DFT results

## RbYZnSe3 (Cmcm, No. 63)
r²SCAN+rVV10 results
hole effective mass along a: 0.26 mₑ
hole effective mass along the c axis: 2.4 mₑ
mh* along b: 3.1 mₑ

## Cr2B (dichromium boride) (Pnma, No. 62)
DFT-r2SCAN results
electric field gradient Vzz at B: -0.47 ×10²¹ V/m²
B quadrupolar asymmetry parameter ηQ: 0.50
magnitude of the B quadrupole coupling constant: 0.462 MHz
frequency of the uppermost B NQR line: 0.241 MHz